First-principles data

crystal	symmetry	case	functional	remark	result
Si(100)-(2×1):H,NH₂ (one of each per dimer, NH₂ at the same end of every dimer in a row)	-	band of the N-H stretch of weakly hydrogen-bonded NH bonded to two Si (one mode per cell) at the reacting site after the step N-H* + SiMe3(NMe2) → N-SiMe3* + HNMe2, 1.2 nm² cell	rev-vdW-DF2	not checked against measurements; the product may have lower forms	integrated IR absorption intensity per cell, polarised along the surface normal 0.2 km/mol
reaction Co(Cp)* + O* → Co* + cyclo[CH(O)CHCHCHCH]* on Co(0001)	-	-	r2SCAN+rVV10//rev-vdW-DF2	the same calculation in rev-vdW-DF2 missed its lab check; the saddle is only one stage's, and another may be higher; a lower path, on which other bonds change too, may exist; DFT didn't follow the whole path	activation energy relative to the separately adsorbed reactants 2.37 eV
N₂O on θ = 0.25 ML O (fcc hollows, 2×2) on Ir(111)	-	coverage 0.98 per nm², intact	rev-vdW-DF2	at best metastable, as a reacted form is lower in r2SCAN+rVV10	shortest N-Ir bond length between adsorbate and surface 2.00 Å
hcp Ru (10-11)[1-210] symmetrical tilt grain boundary containing Sc	-	substituting for Ru, 7.6 solute atoms per nm²	r2SCAN + Landauer transport	this method missed its lab check on pure metals' clean boundaries; may not be converged	change in specific resistance relative to the clean grain boundary 0.678 fΩ m²; ASR (area-specific resistance) 0.963 fΩ m²; average reflection probability R 61.0 %; specific Landauer conductance (per unit area) 0.6338 ×10¹⁵ S/m²
gas-phase dissociative electron attachment e⁻ + PH2(iPr) → PH2⁻ + iPr	-	-	B2GP-PLYP-D3(BJ)//ωB97X-D3(BJ)	not checked against measurements	thermochemical threshold Eth(0 K) 1.64 eV
H₂* dissociation to 2 H* on acac/Rh(111) at 2.5 acac/nm²	-	1.57 nm² cell, acac: acetylacetonate	rev-vdW-DF2	not checked against measurements	energy change of the surface reaction, each species adsorbed on its own -0.29 eV
gas-phase dissociative ionization e⁻ + BEtCl → BEt⁺ (rearranged) + Cl + 2 e⁻	-	-	PBE0-D3(BJ)//ωB97X-D3(BJ)	not checked against measurements	thermochemical threshold Eth(0 K) 12.57 eV
NH₃ on F-precovered Mo(321) (7.2 F/nm²)	-	1.11 nm² cell	RPBE//rev-vdW-DF2	the same calculation in rev-vdW-DF2 missed its lab check on clean surfaces	adsorption energy E_ads (negative = bound) -0.84 eV; change in adsorption energy relative to the clean surface (positive = weaker binding) -0.08 eV
polar orthorhombic (Pca21) HfO2 with Gd on 6.25% of the cation sites and compensating vacancies on 1.56% of the O sites	-	(111) film at -2% biaxial strain, one quasi-random Hf30Gd2O63 cell, single domain, axis 1 the long one and 3 along the polarization as counted from fluorite	DFT (LDA)	not checked against measurements	piezoelectric modulus e33 -1.86 C/m2; piezoelectric modulus e31 -0.78 C/m2; piezoelectric modulus e32 -1.46 C/m2; piezoelectric modulus e15 -0.04 C/m2; piezoelectric modulus e24 0.77 C/m2
AlN(0001) with 3/4 ML NH₂ and 1/4 ML NH₃ on the top-layer Al atoms	-	reaction N-H* + Hf(MeCp)2Me(OMe) → N-Hf(MeCp)2Me* + MeOH (with that N pulled off the surface, so that the unit has no bond to the surface; Hf(MeCp)2Me(OMe) = methoxo(methyl)bis(methylcyclopentadienyl)hafnium), 1.00 nm² cell, gas at 10 Pa	transition-state theory on rev-vdW-DF2//r2SCAN+rVV10	this method missed its lab check on sticking probabilities; a higher saddle may lie on the way; the polar slab has an unscreened field; with estimated vibrations	log10 of the forward rate constant from the adsorbed state (s⁻¹) at 250 °C -9.2
hydroxylated α-Al2O3(0001), with 15.3 bridging OH per nm²	-	surface O atom (bonded to 2 Al, and to Al of the adsorbate; accepting an H bond from O; level with the adsorbate-free surface's top heavy atom; one of 2 alike) beside the adsorbed product of the step O-H* + O-AlEt2* → (O)2AlEt* + C2H6 (earlier: AlEt3 monomer binds at O-H and loses Et as C2H6), coverage 0.73 per nm²	r2SCAN+rVV10	the product may have lower forms	O-Al bond length (min) 1.77 Å; longest O–Al bond 1.95 Å; length of the O-Al bond to the adsorbed species 1.75 Å; H-bond distance as acceptor, measured to the H on the donor O 2.20 Å
low-density a-InGaZnO₄ (ρ = 5.53 g/cm³)	-	O atom (bonded to 2 In, 1 Ga and 1 Zn at 1.86 to 2.40 Å), defect-free, quenched sample 4	HSE06 on r2SCAN geometries	such values missed their lab check; a learned potential made the glass; the sign means little, as η is near 1	¹⁷O QCC (C_Q) 1.92 MHz
V_O in amorphous In-Ga-Zn-O (In:Ga:Zn = 3:2:1 at. ratio)	-	174-atom sample no. 6, Fermi level at the conduction band minimum, against ½O2	DD-PBE0	a learned potential made the glass; not checked against measurements	formation energy of the most stable site plus percolation barrier for migration, charge +2 4.14 eV
gaseous AlCl3(PH3)⁻	-	doublet, anion of: trichloro(phosphine)aluminium	ωB97X-D3(BJ)	-	distance from the Al centre to the nearest ligand Cl atom 2.166 Å; longest center-to-ligand Al–Cl distance 2.176 Å; r(Al-P) 2.472 Å; smallest chlorine–aluminum–chlorine angle 109 °; maximum bond angle θ(Cl-Al-Cl) 110 °; Cl-Al-P bond angle (min.) 106 °
single Au atom on free-standing graphene with a C monovacancy	-	-	rev-vdW-DF2 on r2SCAN+rVV10 geometries	not checked against measurements	out-of-plane migration barrier through the layer from the landing site 2.62 eV
the gas-phase reaction SnMe2Cl2 → SnMe2Cl + Cl	-	-	PBE0-D3(BJ)	-	BDE at 298 K 391.0 kJ/mol; entropy change of the reaction at 298 K and 1 bar 141 J/(mol K)
bare W(110) surface relative to amorphous SiO₂ with 4.1 OH nm⁻²	-	initial uptake of trimethylaluminium after the inhibitor aniline (100 Pa; a layer with a one-molecule gap in each cell wherever it stays), precursor at 10 Pa	transition-state theory on rev-vdW-DF2//r2SCAN+rVV10 (no better than guessing on published processes)	this method missed its lab check on sticking probabilities; first steps on ideal surfaces, not a film's selectivity; one patch of a glass that a learned potential made; the slab has a lower form; this approach missed its lab check on selectivity; uptake on W(110) may be too high	log10[uptake rate on W(110) / uptake rate on SiO₂] at 150 °C 0.0; log10[uptake rate on W(110) / uptake rate on SiO₂] at 250 °C 0.0; log10[uptake rate on W(110) / uptake rate on SiO₂] at 350 °C -0.2
w-CoO(0001) with a bridging OH density of 5.7 × 10¹⁴ cm⁻² (Co native oxide model)	-	reaction HfCp(OMe)3 → Hf(C5H5)(OMe)2* + OMe* (HfCp(OMe)3 = (cyclopentadienyl)trimethoxohafnium), 1.40 nm² cell	HSE06-D3(BJ)//r2SCAN+rVV10	not checked against measurements; other bonds change too	ΔE_rxn (separated reactants → adsorbed products, surface annealed) -2.08 eV
MFM capacitor at 0 V (ferroelectric: tetragonal P4mm PbTiO₃ (001), both electrodes: Pd (001))	-	16 cation planes thick, ending in TiO2 below and PbO above, fcc Pd strained to fit the film, abrupt single-domain model	PBEsol with a finer k-mesh on r2SCAN+rVV10 geometries	not checked against measurements	[E(P↑) − E(P↓)]/A -0.76 J/m²
Te-doped polar orthorhombic HfO₂ (Pca2₁) with Te on 6.25% of cation sites	-	stress-free, one quasi-random Hf30Te2O64 cell	r2SCAN+rVV10	-	effective coordination number of Te 4.6; average bond distance of Te to its bonded neighbors 2.066 Å; effective coordination number of Hf 6.8; average bond distance of Hf to its bonded neighbors 2.134 Å; effective coordination number of O 3.4; average bond distance of O to its bonded neighbors 2.130 Å
polar orthorhombic (Pca21) Hf0.5Zr0.5O2 with Lu on 12.5% of the cation sites and Ta on 12.5% of the cation sites	-	stress-free, one quasi-random Hf12Zr12Lu4Ta4O64 cell, lowest unconstrained path found for polarization reversal in 32 formula units	HSE06 on r2SCAN+rVV10 geometries	not checked against measurements	barrier height for polarization switching 33.3 meV per formula unit
breaking of the Si-Ge bond in a cluster model of SiGe, SiH(OH)₂-GeH₃, on reaction with F⁻ in the aqueous phase	-	3 further explicit waters, etchant at 1 mol/L, associative path	DLPNO-CCSD(T)/CBS//B3LYP-D4 plus ωB97M-V/SMD solvation	this method missed its lab check; ωB97M-V's barriers for Ge and SiGe are far above those from measured etch rates	Gibbs energy of activation at 25 °C taken as the largest increase from the reactants or any preceding minimum 47.4 kJ/mol; base-10 logarithm of the per-bond Eyring rate in s⁻¹ at 25 °C and an etchant concentration of 1 mol L⁻¹ 4.5
gaseous Ni(NH2)⁻	-	triplet, anion of: amidonickel	r2SCAN-D4//ωB97X-D3(BJ)	the singlet is spin-contaminated, so the true gap is probably about twice this; a ground state's spin is unsure	relative electronic energy of the singlet (triplet = 0) 0.20 eV
amorphous multicomponent oxide with In, Ga and Zn cations in a mole ratio of 5:1:3	-	In atom (neighbours O at 2.07, 2.18, 2.19, 2.29 and 2.47 Å; H at 1.83 Å; nearest metal Zn at 2.86 Å; 1.83 Å from the defect) at interstitial H (charge -1; as H on metal; nearest metals In at 1.8 Å, Zn at 1.9 Å, In at 2.3 Å, Ga at 2.5 Å and Zn at 3.4 Å)	HSE06 ΔSCF on r2SCAN geometries	not checked against measurements; a learned potential made the glass; usually not the lowest form at this charge; without the cell's charged background, about 0.2 eV higher per unit of positive charge	In 3d XPS binding energy shift vs. the mean over In atoms in the defect-free film -0.01 eV
OH-terminated amorphous HfO₂ (6.7 OH nm⁻²)	-	full inhibitor layer of hexafluoroacetylacetone (enol) (bound by Hhfac + OH* → C5HO2F6* + H2O), 1.19 nm² cell, 2.5 molecules per nm²	r2SCAN+rVV10	this method missed its lab check on layers' densities and losses; one patch of a glass that a learned potential made	mean ΔE_rxn per molecule -0.87 eV; reaction energy of putting back the most weakly held molecule -0.82 eV
Ga₂O₃ (amorphous)	-	O atom (bonded to 3 Ga at 1.86 to 1.96 Å), defect-free, quenched sample 2	LAK on r2SCAN geometries	such values missed their lab check; a learned potential made the glass	¹⁷O QCC (C_Q) 4.91 MHz
interstitial N atom at the (211) twin interface of WSi₂ (C11b)	-	one solute atom per 0.85 nm²	DFT (r2SCAN)	not checked against measurements	ΔE_seg for the preferred segregation site, vs an interstitial site in bulk WSi₂ (<0 = bound) -2.32 eV
bare W(110) surface	-	surface W atom (bonded to H and 10 W, and to S of the adsorbate; 0.1 Å above the adsorbate-free surface's top heavy atom) beside reacted HexSH (split into C6H13S (on W) and H (on W)), coverage 0.88 per nm²	r2SCAN ΔSCF on r2SCAN+rVV10 geometries	its lab check passed, but had no case like this; other products may be lower	W 4f7/2 binding energy (referenced to the Fermi level, calibrated to one measured line) 31.32 eV; binding energy offset of the tungsten 4f7/2 photoemission peak from the substrate's own peak -0.08 eV; initial-state contribution to the W 4f7/2 core-level shift relative to the substrate peak 0.08 eV; final-state term of ΔEB(W 4f7/2) relative to the substrate peak -0.16 eV
an isolated pair of neutral Sr and Ta atoms	-	lowest electronic state found, relative to the separate atoms	scalar-relativistic CCSD(T)	not checked against measurements; lacks spin-orbit coupling, which matters here	pair interaction energy at an interatomic distance of 1.8 Å 8.344 eV; pair interaction energy at an interatomic distance of 2 Å 3.760 eV; pair interaction energy at an interatomic distance of 2.6 Å 0.114 eV
LuOs2	P63/mmc	(11-20) top surface, current in that plane and perpendicular to [0001], single crystal with fully diffuse surfaces	r2SCAN + a Boltzmann size-effect model	not checked against measurements; its bulk resistivity comes from a calculation that missed its lab check; the mean free path is too short for Boltzmann transport to be reliable	square-wire resistivity at 295 K and 5 nm linewidth 147 μΩ cm; square-wire resistivity at 295 K and 10 nm linewidth 131 μΩ cm; square-wire resistivity at 295 K and 20 nm linewidth 124 μΩ cm
the product complex of the gas-phase abstraction MoO2Cl2 + SiH3 → MoO2Cl + SiH3Cl	-	doublet	PBE0-D3(BJ)//ωB97X-D3(BJ)	not checked against measurements	relative enthalpy ΔH at 298 K (isolated reactants taken as zero) -90.4 kJ/mol
interstitial H in amorphous Ga-Zn-O with an Ga/Zn atomic ratio of 2/1	-	charge -1, as a hydroxyl whose O is bonded to Ga at 1.91 Å, Ga at 1.96 Å, with the next O 1.82 Å from H	DFT (r2SCAN)	a learned potential made the glass; this method's wavenumbers just missed their lab check	O-H stretching frequency in the harmonic approximation 3448 1/cm; O–H bond distance 0.978 Å; Bader charge of the hydrogen atom 0.62 e